Calculated properties

Sc₄Sr₂BaO₉ in R-3m, rhombohedral / TM / CBM effective mass: 0.65 m0
InTlBa₂Sb₂ in Cm, monoclinic / GGA-PBEsol (remark: doubtful) / CBM effective mass: 0.44 m0
Na₂PtF₆ (sodium hexafluoroplatinate(IV)) in Fm-3m, cubic / vdW-DF2 / CBM effective mass: 1.48 m0
InB₅P₆ in R3, rhombohedral / SCAN / CBM effective mass: 0.33 m0
GaInOSe₂ in Cc, monoclinic / r²SCAN (remark: doubtful: it relaxed to a cell whose proportions differ from the given one's by over 8%) / CBM effective mass: 0.24 m0
Ga₆InP₅As₂ in R3m, rhombohedral / rMS-RPBEl / CBM effective mass: 0.10 m0
Zn₂Sn₂S₂TeSe in Pm, monoclinic / LDA / CBM effective mass: 0.18 m0
HgSn₂O₂Cl₂ in C2/m, monoclinic / r2SCAN+rVV10 / CBM effective mass: 0.55 m0
Zn₃MgLi₄As₄ in P-43m, cubic / PBEsol+D3(BJ) / CBM effective mass: 0.07 m0
CaSr4Se3S2 in Cm / GGA-PBEsol (remark: doubtful) / CBM effective mass: 0.39 m0
Ni₄Ti₂ZrHfGe₄ in Pm, monoclinic / GGA-PBEsol (remark: doubtful) / CBM effective mass: 0.77 m0
Zn₃PCl₃ in Pm, monoclinic / HSE06 / CBM effective mass: 0.29 m0
Sr₂CN₂O in R-3m, rhombohedral / GGA-PBEsol / CBM effective mass: 0.76 m0
Zn₃CdCaSe₅ in Imm2, orthorhombic / PBEsol+U / CBM effective mass: 0.13 m0
P₄Se₄Br₃Cl in Cm, monoclinic / TASK / CBM effective mass: 0.42 m0
Pb₃SrSe₄ in Cmmm, orthorhombic / mBJ (remark: doubtful) / CBM effective mass: 0.20 m0